Formula  Symmetry  Case  Theory  Remark  Result
Mg6Rh2Pd  P-3m1  -  MACE-MPA-0 (machine-learned potential)  -  lowest zone-center optical phonon frequency (negative if imaginary) 72.51 cm⁻¹
AlB2-type MgB2  P6/mmm  +3% shear strain between [1-100] and [11-20]  r2SCAN+rVV10  -  electronic DOS in a window of about ±0.2 eV centered on the Fermi energy 0.217 states/eV per atom; average v_F 8.758 10⁵ m/s; strain energy 5.105 meV per atom; shear stress σ_s 5.713 GPa
ScZr3  P-6m2  -  PET-OMat-S (machine-learned potential)  without LO-TO splitting  highest optical phonon frequency at Γ 164 cm⁻¹
In2Sb2Te3SSe2  Pm  -  HSE06+D3(BJ)  -  enthalpy of formation -0.19 eV atom⁻¹
BaMgAsBr  P4/nmm  ε_biax = -1% in the (110) plane  DFT-r2SCAN  -  lattice constant a 4.758 angstrom; length of lattice vector c 10.28 angstrom; theoretical density 4.518 g/cm3; average nearest-neighbor distance 2.955 angstrom; minimum first-shell distance around Br 3.178 angstrom; first-shell Br bond distance (max.) 3.390 angstrom
YScInN3  P3m1  ε_biax = -2.25% in the (10-10) plane  DFT-r2SCAN  without LO-TO splitting  highest optical phonon frequency at Γ 627 cm⁻¹
Ru2Pt3Ag  P4/mmm  -  DFT-PBEsol  -  lowest zone-center optical phonon frequency (negative if imaginary) 64.93 cm⁻¹
MgZnS2  Pna21  +1% biaxial strain in the (001) plane  DFT-HSE06  -  calculated smallest valence-to-conduction band gap at the same k-point 3.916 eV